First-principles data

When interstitial As in 4H-SiC (P63mc) (4H polytype, charge +5, no free-carrier scattering, 1e20 defects/cm³, averaged over directions) is calculated with r2SCAN + T-matrix and Boltzmann transport (remark: this method missed its lab check on dopants that give free carriers; the defect's scattering is probably a little low), the κph at T = 200 K is 283 W m-1 K-1, the κph at T = 400 K is 121 W m-1 K-1 and the κph at T = 600 K is 83.5 W m-1 K-1.